Computed values

We ran r2SCAN on Ba2SrTi3O9 (barium strontium titanium oxide) in Cmmm (external pressure of 5 GPa) and found that its V/N is 12 Å³ per atom. When Ba2TiSnO6 (barium titanium tin oxide) in Pmm2 (-1.6% [001] uniaxial strain) is calculated with rigid-ion Morse (force field) (remark: doubtful), the V/N is 13 Å³ per atom.